Computed values

At the TASK level, Ir substituting for Ca in rock-salt CaO in Fm-3m (1 in 16) shows a net spin magnetization integrated over the cell of 1.001 μB and a largest local spin magnetic moment μ_spin of 0.815 μB.
At the DFT (r2SCAN) level, copper at the cadmium position (CuCd) (site 2 of 3) in ordered Mg0.125Cd0.875O in #156 (1 in 21) (remark: doubtful: the moment doesn't fit the electron count, so bands are partly filled on this k-mesh) shows a net spin magnetization integrated over the cell of 1.239 μB and a largest local spin magnetic moment μ_spin of 0.741 μB.
At the DFT-PBEsol level, the neutral cadmium vacancy (VCd) (site 1 of 6) in Cd8S5SeTe2 in #25 (32-atom cell) (remark: doubtful: the moment doesn't fit the electron count, so bands are partly filled on this k-mesh) shows a net spin magnetization integrated over the cell of 0.727 μB and a largest local spin magnetic moment μ_spin of 0.155 μB.
At the DFT (r2SCAN) level, a neutral Ca interstitial in CaInVF6 in P312 (27-atom cell) shows a net spin magnetization integrated over the cell of 8 μB and a largest local spin magnetic moment μ_spin of 2.547 μB.
According to DFT-PBEsol, a neutral F vacancy in AgF2H in R-3m (32-atom cell) (remark: doubtful: the moment doesn't fit the electron count, so bands are partly filled on this k-mesh) has a net spin magnetization integrated over the cell of 0.556 μB and a largest local spin magnetic moment μ_spin of 0.068 μB.
According to vdW-DF2, antimony at the sulfur position (SbS) (next to 5 Pb and 1 Sr) in Pb3S4Sr in #65 (1 in 16) (remark: doubtful) has a net spin magnetization integrated over the cell of 0.404 μB and a largest local spin magnetic moment μ_spin of 0.081 μB.
According to DFT-PBEsol, germanium at the nitrogen position (GeN) in N2SeZr2 in #194 (1 in 16) (remark: doubtful) has a net spin magnetization integrated over the cell of 0.439 μB and a largest local spin magnetic moment μ_spin of 0.073 μB.
According to DFT (r2SCAN), scandium at the lanthanum position (ScLa) in As4Co3La2Rh in #115 (12.5% Sc) (remark: doubtful) has a net spin magnetization integrated over the cell of 5.021 μB.